DFT results

At the LAK on r2SCAN geometries level, an In atom (bonded to 4 O at 2.02 to 2.07 Å) in low-density amorphous InGaZnO₄ (5.53 g/cm³) (melt-quench model no. 8, without defects) (remark: such values missed their lab check, which had only other elements; a learned potential made the glass) shows a ¹¹⁵In quadrupolar coupling constant C_Q of 138 MHz.